DFT results

Crystal	Case	Functional	Remark	Result
gas-phase reaction MoO2Cl2 + SiH4 → MoO2HCl + SiH3Cl	-	ωB97M(2)//PBE0-D3(BJ)	not checked against measurements	reaction enthalpy at 298 K 50.6 kJ/mol
gas-phase insertion Ni(tmeda)Cl2 + SiH2 → Ni(SiH2Cl)(tmeda)Cl	tmeda: tetramethylethylenediamine	PW6B95-D3(BJ)//ωB97X-D3(BJ)	the same calculation in ωB97M-V missed its lab check on transition metals' reaction enthalpies	reaction enthalpy at 298 K -216.3 kJ/mol
the gas-phase reaction SiF3N(CH3)2 → SiF3N(CH2)(CH3) + H	-	PBE0-D3(BJ)	not checked against measurements	reaction enthalpy at 298 K 378.3 kJ/mol; reaction entropy at 298 K and 1 bar 130 J/(mol K)
gas-phase ligand exchange Nb((CH3)3CN)(N(CH3)2)3 + AlH3 → NbH((CH3)3CN)(N(CH3)2)2 + AlH2(N(CH3)2)	-	ωB97M-V//ωB97X-D3(BJ)	not checked against measurements	reaction enthalpy at 298 K -14.3 kJ/mol; Gibbs energy of reaction at 100 °C and 1 bar -29.5 kJ/mol; Gibbs energy of reaction at 200 °C and 1 bar -34.1 kJ/mol; Gibbs energy of reaction at 300 °C and 1 bar -38.9 kJ/mol; Gibbs energy of reaction at 400 °C and 1 bar -43.8 kJ/mol